First-principles data

GGA-PBEsol run on Zn2AlInN2O2 [Pc] finished: strong-absorption onset (α = 10 μm⁻¹) = 2.738 eV, reflectance R at λ = 589 nm = 17.80 %, index of refraction at 589 nm = 2.405, k at 589 nm = 0.330, index of refraction at 193 nm = 2.180, k at 193 nm = 1.008
mBJ run on SnPbTi2O6 [I4mm] finished: strong-absorption onset (α = 10 μm⁻¹) = 2.886 eV, reflectance R at λ = 589 nm = 17.57 %, index of refraction at 589 nm = 2.443, k at 589 nm = 0.000, index of refraction at 193 nm = 2.816, k at 193 nm = 1.374